DFT results

an independent-particle absorption spectrum (r2SCAN, shifted to HSE06's gap) run on gadolinium oxyfluoride [I4/m], gap: HSE06, wavelength: 589, thickness: 500 finished: calculated blueshift of the optical absorption onset from the electronic band gap = 0.27 eV, refractive index at 589 nm = 1.63, optical anisotropy Δn (589 nm) = 0.069; vs experiment: GdOF (phase not stated): refractive index = 1.8 (at 589 nm)
an independent-particle absorption spectrum (r2SCAN, shifted to HSE06's gap) run on Ba2IrH5 [Cc], gap: HSE06, wavelength: 589, thickness: 500 finished: calculated blueshift of the optical absorption onset from the electronic band gap = 0.10 eV, polarization anisotropy of the absorption onset = 0.03 eV, α(589 nm) = 13.59 per μm, theoretical maximum solar cell efficiency for a film 500 nm thick = 29.2 %, refractive index at 589 nm = 2.08, optical anisotropy Δn (589 nm) = 0.245
an independent-particle absorption spectrum (r2SCAN, shifted to HSE06's gap) run on Lu2SbSe3I3 [Cm], gap: HSE06, wavelength: 589, thickness: 500 finished: calculated blueshift of the optical absorption onset from the electronic band gap = 0.20 eV, polarization anisotropy of the absorption onset = 0.12 eV, α(589 nm) = 0.00 per μm, theoretical maximum solar cell efficiency for a film 500 nm thick = 6.8 %, refractive index at 589 nm = 2.93, optical anisotropy Δn (589 nm) = 0.207
an independent-particle absorption spectrum (r2SCAN+rVV10, shifted to G0W0's gap) run on rubidium peroxide [Immm], gap: G0W0, wavelength: 589, thickness: 500 finished: calculated blueshift of the optical absorption onset from the electronic band gap = 0.44 eV, polarization anisotropy of the absorption onset = 0.54 eV, α(589 nm) = 0.00 per μm, theoretical maximum solar cell efficiency for a film 500 nm thick = 0.0 %, refractive index at 589 nm = 1.59, optical anisotropy Δn (589 nm) = 0.117
an independent-particle absorption spectrum (r2SCAN, shifted to HSE06's gap) run on CuSi2P3 [Cc], gap: HSE06, wavelength: 589, thickness: 500 finished: calculated blueshift of the optical absorption onset from the electronic band gap = 0.90 eV, polarization anisotropy of the absorption onset = 0.11 eV, α(589 nm) = 7.21 per μm, theoretical maximum solar cell efficiency for a film 500 nm thick = 13.3 %, refractive index at 589 nm = 4.23, optical anisotropy Δn (589 nm) = 0.518
an independent-particle absorption spectrum (r2SCAN, shifted to HSE06's gap) run on Rb2PbMgBr6 [C2/m], gap: HSE06, wavelength: 589, thickness: 500 finished: calculated blueshift of the optical absorption onset from the electronic band gap = 0.02 eV, polarization anisotropy of the absorption onset = 0.43 eV, α(589 nm) = 0.00 per μm, theoretical maximum solar cell efficiency for a film 500 nm thick = 0.0 %, refractive index at 589 nm = 1.96, optical anisotropy Δn (589 nm) = 0.017
an independent-particle absorption spectrum (r2SCAN+rVV10, shifted to HSE06's gap) run on Pb2InBr5 [I4/mcm], gap: HSE06, wavelength: 589, thickness: 500 finished: calculated blueshift of the optical absorption onset from the electronic band gap = 0.12 eV, polarization anisotropy of the absorption onset = 0.19 eV, α(589 nm) = 0.00 per μm, theoretical maximum solar cell efficiency for a film 500 nm thick = 1.7 %, refractive index at 589 nm = 2.57, optical anisotropy Δn (589 nm) = 0.072
an independent-particle absorption spectrum (r2SCAN, shifted to HSE06's gap) run on NaLuS2 [R-3m], gap: HSE06, wavelength: 589, thickness: 500 finished: calculated blueshift of the optical absorption onset from the electronic band gap = 1.06 eV, polarization anisotropy of the absorption onset = 0.03 eV, α(589 nm) = 0.00 per μm, theoretical maximum solar cell efficiency for a film 500 nm thick = 0.0 %, refractive index at 589 nm = 2.31, optical anisotropy Δn (589 nm) = 0.136